Computed values

DFT-PBE predicts that Ti3Nb in Pm-3m has a density of states within about 0.2 eV of the Fermi energy of 1.600 states/eV per atom and a mean magnitude of the group velocity on the Fermi surface of 3.361 10⁵ m/s.

DFT-PBE predicts that ZrCu in P4/nmm has a density of states within about 0.2 eV of the Fermi energy of 0.604 states/eV per atom and a mean magnitude of the group velocity on the Fermi surface of 4.819 10⁵ m/s.

DFT-PBEsol predicts that FeCoB2 in I-4m2 (uniaxial strain ∥ [100]: +1%, transverse dimensions constant) has a density of states within about 0.2 eV of the Fermi energy of 0.563 states/eV per atom, a spin polarization around the Fermi energy of -44.59 %, a largest local spin magnetic moment μ_spin of 1.513 μ_B, an elastic strain energy of 1.082 meV atom⁻¹ and a uniaxial stress (tension positive) of 4.420 GPa.

DFT-PBE gives Rb4Sb3Br3 in Cm (fixed K4Sb3Br3 cell) a density of states within about 0.2 eV of the Fermi energy of 0.447 states/eV per atom.